DFT results

With PBE, we obtain for FeNiB [Cm] a unit-cell parameter a of 7.176 angstrom, a unit-cell parameter b of 4.230 angstrom, a cell length c of 7.084 angstrom, a volumetric mass density of 7.744 g/cm^3, an avg. NN distance rNN of 2.117 angstrom and a β (conventional cell) of 90.23 °. With PBE, we obtain for Ho₃Mn₁₁C₄ [Cmmm] a unit-cell parameter a of 5.167 angstrom, a unit-cell parameter b of 8.876 angstrom and a cell length c of 9.600 angstrom. With PBEsol, we obtain for CdGa2Se4 [C2] a unit-cell parameter a of 8.103 angstrom, a unit-cell parameter b of 10.77 angstrom, a cell length c of 5.731 angstrom, a volumetric mass density of 5.327 g/cm^3 and an avg. NN distance rNN of 2.453 angstrom. In the lab, CdGa2Se4 (I-4) shows a density of 5.326 g/cm³ (X-ray diffraction). Calculations on MgGe₂PbO₅ [P3m1] (at 1 GPa) with rVV10 yield a unit-cell parameter a of 3.359 angstrom, a cell length c of 13.55 angstrom, a volumetric mass density of 5.731 g/cm^3, an avg. NN distance rNN of 2.120 angstrom, a shortest Mg–neighbor distance in the first coordination shell of 1.939 angstrom and a maximum first-shell bond length around magnesium of 1.939 angstrom.